Simulation summary

We ran DFT (PBEsol) on Mg3Ir2P2 (Cmcm) and found that its ρph(300 K) along the highest-conductivity axis, with SOC is 60.00 μΩ cm, its ratio of the largest to the smallest principal resistivity with spin-orbit coupling (SOC) is 3.47, its Ziman electron-phonon resistivity at 77 K with SOC is 18.09 μΩ cm, its temperature coefficient of the phonon-limited resistivity at 300 K with spin-orbit coupling is 0.367 % per K, its Drude relaxation time at 300 K with spin-orbit coupling is 12.7 fs and its plasma frequency (PBEsol+SOC) is 1.90 eV.
When Ba3Pt7B2 (R-3m) is calculated with DFT (PBEsol), the ρph(300 K) along the highest-conductivity axis, with SOC is 18.70 μΩ cm, the ratio of the largest to the smallest principal resistivity with spin-orbit coupling (SOC) is 2.57, the Ziman electron-phonon resistivity at 77 K with SOC is 5.72 μΩ cm, the temperature coefficient of the phonon-limited resistivity at 300 K with spin-orbit coupling is 0.373 % per K, the Drude relaxation time at 300 K with spin-orbit coupling is 21.5 fs and the plasma frequency (PBEsol+SOC) is 2.69 eV.